First-principles data

## Ba4GeBr10 (space group I4/m)
PET-OMat-S (machine-learned potential) results
minimum optical phonon frequency ω_min at the Γ point (imaginary modes negative): -74.20 cm⁻¹

## Al3AsS3 (space group Cm)
evGW0@r2SCAN results
computed minimum vertical band gap: 2.910 eV
median of the optical transition energies: 7.525 eV

## SnPb5S2Se4 (space group C2/m, #12)
MS-PBEl results
remark: doubtful: it includes the strain energy of another functional's geometry
E_f: -0.4 eV per atom

## KMnBiCl6 (space group P312, #149), (10-11)-layered antiferromagnetic order
DFT-r2SCAN results
crystal density: 3.137 g/cm3
mean nearest-neighbour (NN) spacing: 2.631 Å